At the HSE06 level, BiNiLa in No. 216 (shear strain of +1.2% between the [001] and [110] directions) shows an avg. NN distance rNN of 2.879 angstrom, a shortest Bi nearest-neighbour distance of 2.875 angstrom and a longest Bi–X distance (X = first-shell neighbor) of 2.917 angstrom.
According to rev-vdW-DF2, Se in No. 152 (shear strain of +0.75% between the [11-20] and [0001] directions) (remark: doubtful) has an avg. NN distance rNN of 2.458 angstrom, a shortest Se nearest-neighbour distance of 2.458 angstrom and a longest Se–X distance (X = first-shell neighbor) of 2.459 angstrom.